In3ZnLa2 [Pmm2] | r2SCAN | bare intraband plasma frequency ħω_p: 3.44 eV | smallest eigenvalue of the unscreened plasma frequency tensor: 2.88 eV | lowest plasmon energy: 12.26 eV | plasmonic quality factor −ε_1/ε_2 at 633 nm: 0.18 | α_s (opaque sample): 45 % | visible light transmission (VLT) through a 10 nm film: 30 %
K3AgCo2F9 [C2/m] | HSE06 | magnitude of the largest Co magnetic moment within atomic spheres: 2.58 μ_B | magnitude of the largest Ag magnetic moment within atomic spheres: 0.57 μ_B
Sc2MgBiO6 [R3] | r2SCAN | bulk-to-shear modulus ratio: 2.14 | longitudinal wave speed c_L: 6.57 km s⁻¹ | transverse elastic wave velocity v_t: 3.53 km s⁻¹ | average sound velocity: 3.94 km s⁻¹ | characteristic Debye temperature Θ: 508 K | κ_min: 1.4 W/mK
Cr4CoMgO8 [I-4m2] | r2SCAN | T_CW: -320 K